Calculated properties

gaseous CoOF (name: fluorooxocobalt) was studied in G0W0@ωB97X-D3(BJ)//ωB97X-D3(BJ) (remark: not checked against measurements), where its binding energy of the occupied level numbered 13 from the HOMO, degenerate sets counted once equals 30.1 eV and its binding energy of the occupied level numbered 14 from the HOMO, degenerate sets counted once equals 35.2 eV.
Within G0W0@ωB97X-D3(BJ)//ωB97X-D3(BJ), gaseous SiH2(NiPr2) (name: (diisopropylamido)dihydridosilicon) (remark: not checked against measurements) is found to have a binding energy of the occupied level numbered 13 from the HOMO, degenerate sets counted once of 14.7 eV, a binding energy of the occupied level numbered 14 from the HOMO, degenerate sets counted once of 15.0 eV, a binding energy of the occupied level numbered 15 from the HOMO, degenerate sets counted once of 15.5 eV, a binding energy of the occupied level numbered 16 from the HOMO, degenerate sets counted once of 16.2 eV, a binding energy of the occupied level numbered 17 from the HOMO, degenerate sets counted once of 17.1 eV and a binding energy of the occupied level numbered 18 from the HOMO, degenerate sets counted once of 18.9 eV.
Within G0W0@ωB97X-D3(BJ)//ωB97X-D3(BJ), gaseous Ge(CH2tBu)Cl3 (name: trichloro(neopentyl)germane) is found to have a binding energy of the occupied level numbered 13 from the HOMO, degenerate sets counted once of 16.1 eV, a binding energy of the occupied level numbered 14 from the HOMO, degenerate sets counted once of 17.6 eV and a binding energy of the occupied level numbered 15 from the HOMO, degenerate sets counted once of 18.6 eV.
gaseous Co(CO)(NO)(SMe2) (name: carbonyl(dimethyl sulfide)(nitrosyl)cobalt) was studied in G0W0@ωB97X-D3(BJ)//ωB97X-D3(BJ) (remark: not checked against measurements; spin-contaminated), where its binding energy of the occupied level numbered 13 from the HOMO, degenerate sets counted once equals 12.9 eV, its binding energy of the occupied level numbered 14 from the HOMO, degenerate sets counted once equals 13.7 eV, its binding energy of the occupied level numbered 15 from the HOMO, degenerate sets counted once equals 13.8 eV, its binding energy of the occupied level numbered 16 from the HOMO, degenerate sets counted once equals 14.8 eV, its binding energy of the occupied level numbered 17 from the HOMO, degenerate sets counted once equals 15.0 eV and its binding energy of the occupied level numbered 18 from the HOMO, degenerate sets counted once equals 15.1 eV.
gaseous MoCl(OMe) (name: chloro(methoxo)molybdenum) was studied in G0W0@ωB97X-D3(BJ)//ωB97X-D3(BJ) (remark: not checked against measurements), where its binding energy of the occupied level numbered 13 from the HOMO, degenerate sets counted once equals 15.8 eV, its binding energy of the occupied level numbered 14 from the HOMO, degenerate sets counted once equals 16.1 eV, its binding energy of the occupied level numbered 15 from the HOMO, degenerate sets counted once equals 22.3 eV, its binding energy of the occupied level numbered 16 from the HOMO, degenerate sets counted once equals 23.8 eV and its binding energy of the occupied level numbered 17 from the HOMO, degenerate sets counted once equals 30.5 eV.
gaseous HfCl4(PH3) (name: tetrachloro(phosphine)hafnium) was studied in G0W0@ωB97X-D3(BJ)//ωB97X-D3(BJ) (remark: not checked against measurements), where its binding energy of the occupied level numbered 13 from the HOMO, degenerate sets counted once equals 24.8 eV.
gaseous RhCp(CO)2 (name: dicarbonyl(cyclopentadienyl)rhodium) was studied in G0W0@ωB97X-D3(BJ)//ωB97X-D3(BJ) (remark: not checked against measurements), where its binding energy of the occupied level numbered 13 from the HOMO, degenerate sets counted once equals 18.0 eV, its binding energy of the occupied level numbered 14 from the HOMO, degenerate sets counted once equals 18.4 eV, its binding energy of the occupied level numbered 15 from the HOMO, degenerate sets counted once equals 18.6 eV, its binding energy of the occupied level numbered 16 from the HOMO, degenerate sets counted once equals 18.8 eV, its binding energy of the occupied level numbered 17 from the HOMO, degenerate sets counted once equals 22.9 eV and its binding energy of the occupied level numbered 18 from the HOMO, degenerate sets counted once equals 27.4 eV.
Within G0W0@ωB97X-D3(BJ)//ωB97X-D3(BJ), gaseous SeHPh (name: hydrido(phenyl)selenium) (remark: not checked against measurements) is found to have a binding energy of the occupied level numbered 13 from the HOMO, degenerate sets counted once of 22.0 eV, a binding energy of the occupied level numbered 14 from the HOMO, degenerate sets counted once of 23.7 eV, a binding energy of the occupied level numbered 15 from the HOMO, degenerate sets counted once of 24.1 eV and a binding energy of the occupied level numbered 16 from the HOMO, degenerate sets counted once of 26.6 eV.
Within G0W0@ωB97X-D3(BJ)//ωB97X-D3(BJ), gaseous W(CO)2(N2) (name: dicarbonyl(dinitrogen)tungsten) (remark: not checked against measurements) is found to have a binding energy of the occupied level numbered 13 from the HOMO, degenerate sets counted once of 33.6 eV.
Within G0W0@ωB97X-D3(BJ)//ωB97X-D3(BJ), gaseous RuCpEt(CO)2 (name: dicarbonyl(cyclopentadienyl)(ethyl)ruthenium) (remark: not checked against measurements) is found to have a binding energy of the occupied level numbered 13 from the HOMO, degenerate sets counted once of 15.4 eV, a binding energy of the occupied level numbered 14 from the HOMO, degenerate sets counted once of 18.1 eV, a binding energy of the occupied level numbered 15 from the HOMO, degenerate sets counted once of 18.3 eV, a binding energy of the occupied level numbered 16 from the HOMO, degenerate sets counted once of 18.4 eV, a binding energy of the occupied level numbered 17 from the HOMO, degenerate sets counted once of 18.6 eV and a binding energy of the occupied level numbered 18 from the HOMO, degenerate sets counted once of 18.6 eV.
Within G0W0@ωB97X-D3(BJ)//ωB97X-D3(BJ), gaseous PdF(hfac) (name: fluoro(hexafluoroacetylacetonato)palladium) (remark: not checked against measurements) is found to have a binding energy of the occupied level numbered 13 from the HOMO, degenerate sets counted once of 16.5 eV, a binding energy of the occupied level numbered 14 from the HOMO, degenerate sets counted once of 16.6 eV, a binding energy of the occupied level numbered 15 from the HOMO, degenerate sets counted once of 17.3 eV, a binding energy of the occupied level numbered 16 from the HOMO, degenerate sets counted once of 17.4 eV, a binding energy of the occupied level numbered 17 from the HOMO, degenerate sets counted once of 18.4 eV and a binding energy of the occupied level numbered 18 from the HOMO, degenerate sets counted once of 19.2 eV.
Within G0W0@ωB97X-D3(BJ)//ωB97X-D3(BJ), gaseous PhCN (name: benzonitrile) is found to have a binding energy of the occupied level numbered 13 from the HOMO, degenerate sets counted once of 18.7 eV.
gaseous Pt(O2CH) (name: (formato)platinum) was studied in G0W0@ωB97X-D3(BJ)//ωB97X-D3(BJ) (remark: not checked against measurements), where its binding energy of the occupied level numbered 13 from the HOMO, degenerate sets counted once equals 17.0 eV, its binding energy of the occupied level numbered 14 from the HOMO, degenerate sets counted once equals 20.3 eV, its binding energy of the occupied level numbered 15 from the HOMO, degenerate sets counted once equals 30.5 eV and its binding energy of the occupied level numbered 16 from the HOMO, degenerate sets counted once equals 33.5 eV.
Within G0W0@ωB97X-D3(BJ)//ωB97X-D3(BJ), gaseous AlCl(OEt) (name: chloro(ethoxo)aluminium) (remark: not checked against measurements) is found to have a binding energy of the occupied level numbered 13 from the HOMO, degenerate sets counted once of 30.7 eV.
Within G0W0@ωB97X-D3(BJ)//ωB97X-D3(BJ), gaseous SeH(hmds) (name: (bis(trimethylsilyl)amido)hydridoselenium) (remark: not checked against measurements) is found to have a binding energy of the occupied level numbered 13 from the HOMO, degenerate sets counted once of 20.9 eV, a binding energy of the occupied level numbered 14 from the HOMO, degenerate sets counted once of 21.9 eV, a binding energy of the occupied level numbered 15 from the HOMO, degenerate sets counted once of 22.8 eV and a binding energy of the occupied level numbered 16 from the HOMO, degenerate sets counted once of 26.1 eV.
Within G0W0@ωB97X-D3(BJ)//ωB97X-D3(BJ), gaseous RhCp(NH3) (name: ammine(cyclopentadienyl)rhodium) (remark: not checked against measurements) is found to have a binding energy of the occupied level numbered 13 from the HOMO, degenerate sets counted once of 13.5 eV, a binding energy of the occupied level numbered 14 from the HOMO, degenerate sets counted once of 16.8 eV, a binding energy of the occupied level numbered 15 from the HOMO, degenerate sets counted once of 17.4 eV, a binding energy of the occupied level numbered 16 from the HOMO, degenerate sets counted once of 17.7 eV, a binding energy of the occupied level numbered 17 from the HOMO, degenerate sets counted once of 21.7 eV and a binding energy of the occupied level numbered 18 from the HOMO, degenerate sets counted once of 26.0 eV.